[PET-MAD-S 1.6 (machine-learned potential)] Au6SnSb in Pmm2: volume per atom = 19.7 A^3/atom
[LDA] Zr6NiTe2 in P-62m, -0.8% biaxial strain in the (10-10) plane: cell parameter along the c axis = 3.606 Å, density ρ = 7.946 g/cm³, nearest-neighbor distance averaged over all atoms = 2.760 Å, shortest center-to-vertex distance in the Ni coordination polyhedron = 2.556 Å, first-shell Ni bond distance (max.) = 2.565 Å, εzz (z normal to the (10-10) plane) = 0.653 %
[GGA-PBE] ScInNb2S4Se4, 2D sheet, ε_biax = +4% in plane: nearest-neighbor distance averaged over all atoms = 2.498 Å, z_max − z_min of the atomic positions = 3.046 Å, shortest center-to-vertex distance in the S coordination polyhedron = 2.326 Å, first-shell S bond distance (max.) = 2.861 Å
[GGA-PBEsol] Nb3AlC2 in P6_3/mmc, uniaxially strained by -1.5% along [0001]: density of states within about 0.4 eV of the Fermi energy = 0.304 states/eV per atom, energy relative to the unstrained structure = 2.587 meV atom⁻¹, σ (uniaxial, tension positive) = -4.332 GPa
[GGA-PBEsol] SnGe2O6 in C2, (010)-plane biaxial strain: -1%: volume per atom = 14.5 A^3/atom
[GGA-PBEsol] cubic perovskite SrNbO3 in Pm-3m, under uniaxial strain of -3% in the [001] direction, other dimensions fixed: density of states within about 0.2 eV of the Fermi energy = 0.224 states/eV per atom, energy relative to the unstrained structure = 15.76 meV atom⁻¹, σ (uniaxial, tension positive) = -13.31 GPa
[LDA] GaAs in Pa-3, in the unit cell of InAs: bulk modulus = 25 GPa [experiment: unstrained GaAs (phase not stated): bulk modulus = 75.5 GPa (298 K, cubic, from single-crystal elastic constants)]
[GGA-PBEsol] half-Heusler LiMgBi in F-43m: formation enthalpy = -0.44 eV per atom